According to DFT-r2SCAN, ordered Ga0.5Al0.5N (space group R3m, rhombohedral) ((0001)-plane biaxial strain: -1%) (remark: without LO-TO splitting) has an ω_max(Γ) of 736 cm^-1. At the SevenNet-l3i5 (machine-learned potential) level, Mg2BiS (magnesium bismuth sulfide) (space group R-3m, rhombohedral) (remark: without LO-TO splitting) shows an ω_max(Γ) of 264 cm^-1. At the DFT-PBEsol level, NaGaGe (sodium gallium germanide) (space group P63/mmc, hexagonal) (remark: doubtful) shows a hole effective mass (harmonic mean over directions) of 0.316 m0. At the DFT-r2SCAN level, low-pressure Mg3BN3 shows a heat of formation of -1.04 eV atom⁻¹. According to DFT-PBEsol, ordered AlAs0.5Sb0.5 (space group R3m, rhombohedral) (uniaxial strain ∥ [0001]: +3%, transverse dimensions constant) has a strain-induced change in total energy of 8.441 meV/atom and a uniaxial normal stress (compression negative) of 3.436 GPa. According to GFN1-xTB (tight binding), BeCu2BrCl3 (space group Cm, monoclinic) ((010) in-plane biaxial strain of -2.4%, no out-of-plane cell relaxation) has a frequency of the lowest Γ-point optical mode (negative values denote imaginary frequencies) of 62.04 cm^-1. At the GW (G0W0 from PBE) level, TiTaMnNi (space group F-43m) (+1% biaxial strain in the (001) plane) shows a density of electronic states g(E) within roughly 0.2 eV on either side of the Fermi level of 1.220 states/eV per atom and a mean carrier speed at the Fermi energy of 2.471 10⁵ m/s. According to HISS, β-WB (+1.2% [010] uniaxial strain) has a computed E_gap of 0.00 eV. As measured, unstrained WB (β, orthorhombic Bf CrB-type, Cmcm) has a band gap of 0 eV (metallic, no gap). At the DFT-PBEsol level, RuCo2Al3 intermetallic (space group P4/mmm, tetragonal) shows a heat of formation of -0.62 eV atom⁻¹. At the DFT (LDA) level, ordered In0.5Al0.25Ga0.25S (space group I-42m, tetragonal) (remark: doubtful: it includes the strain energy of another functional's geometry) shows a heat of formation of -0.78 eV atom⁻¹. At the DFT-r2SCAN level, Rb3WO3F3 (space group R3) (+1.5% shear strain between [1-100] and [11-20]) shows a computed lowest direct bandgap of 5.025 eV. According to DFT (LDA), LuY2Cu intermetallic (space group P4/mmm, tetragonal) has a heat of formation of -0.07 eV atom⁻¹. At the optB88-vdW level, Hf2RuPd intermetallic (space group Fm-3m, cubic) shows a heat of formation of -0.69 eV atom⁻¹. According to DFT-HSE06, YIn6GaN8 (yttrium indium gallium nitride) (space group P3m1, trigonal) has a computed E_gap of 1.12 eV. At the DFT-PBEsol level, CoNi3S4 (space group P-43m) shows a bulk elastic modulus of 61 GPa. According to DFT-PBEsol, GaAl4As2N3 (space group C2, monoclinic) (remark: without LO-TO splitting) has an ω_max(Γ) of 633 cm^-1. According to DFT-HSE06, LaPd4Au intermetallic (space group Cmmm, orthorhombic) has a frequency of the lowest Γ-point optical mode (negative values denote imaginary frequencies) of -45.93 cm^-1. At the DFT-r2SCAN level, SrZnCdF6 (strontium zinc cadmium fluoride) (space group P312, trigonal) shows a frequency of the lowest Γ-point optical mode (negative values denote imaginary frequencies) of 55.28 cm^-1, an average high-frequency dielectric constant of 2.204 and an orientationally averaged refractive index in the long-wavelength limit of 1.485. According to DFT-HSE06, ordered CdGeP1.5As0.5 (space group C2, monoclinic) has a heat of formation of -0.16 eV atom⁻¹. At the r²SCAN+SOC level, Ta2WTi2 intermetallic (space group I4mm, tetragonal) shows a computed E_gap of 0.00 eV. At the TASK level, ordered Mg0.25Cd0.75S0.25Se0.75 (space group R3m, rhombohedral) shows an effective mass of electrons of 0.20 m0. At the r²SCAN+D3(BJ)-ATM level, ordered MgYCuAs0.5P1.5 (space group Cm, monoclinic) shows a volume of 19.0 Å³/atom. According to DFT-HSE06, ScRhH6 (scandium rhodium hydride) (space group R-3m, rhombohedral) has a computed lowest direct bandgap of 1.359 eV. According to DFT-HSE06, In5N2PAs2 (space group R3m, rhombohedral) has a computed E_gap of 0.00 eV. At the DFT-PBEsol level, ordered Sc0.5In0.25Ga0.25N (space group Pm, monoclinic) shows a volume of 13.7 Å³/atom. At the N12 level, Nb3AlC (space group Pm-3m) shows a density of electronic states g(E) within roughly 0.2 eV on either side of the Fermi level of 1.320 states/eV per atom, a shear modulus (VRH average) of 40.31 GPa, a Young's modulus (Voigt–Reuss–Hill average) of 112.4 GPa, a C11 of 226.5 GPa, a C12 of 153.2 GPa and a C44 of 42.93 GPa. At the DFT (LDA) level, VNiC (vanadium nickel carbide) (space group P-62m, hexagonal) (remark: doubtful: it includes the strain energy of another functional's geometry) shows a heat of formation of -0.17 eV atom⁻¹. At the MACE-MPA-0 (machine-learned potential) level, Zr2MoAu (space group Fm-3m) shows a shear modulus (VRH average) of 52.68 GPa, a Young's modulus (Voigt–Reuss–Hill average) of 143.0 GPa, a C11 of 210.7 GPa, a C12 of 145.7 GPa, a C44 of 72.81 GPa and a Poisson's ratio (Hill) of 0.358. According to DFT-PBEsol, Li2RaGeSe4 (space group I-42m, tetragonal) ((001)-plane biaxial strain: +0.8%) (remark: without LO-TO splitting) has an ω_max(Γ) of 290 cm^-1. At the DFT (LDA) level, Ca4O3 (space group P-43m) shows a heat of formation of -2.61 eV atom⁻¹. According to DFT-HSE06, PbTe3 (space group P4/mmm) (on the lattice of SnTe3) (remark: doubtful) has a density of electronic states g(E) within roughly 0.2 eV on either side of the Fermi level of 0.322 states/eV per atom and a mean carrier speed at the Fermi energy of 12.29 10⁵ m/s. According to DFT-PBEsol, AgGaPH (space group P3m1, trigonal) (constrained to the KGaPH lattice) (remark: doubtful) has an average high-frequency dielectric constant of 12.66 and an orientationally averaged refractive index in the long-wavelength limit of 3.558.